Calculated properties

GeSn3Si2N8 in Pm, no. 6 | HSE06@PBE | calculated band gap Eg 2.42 eV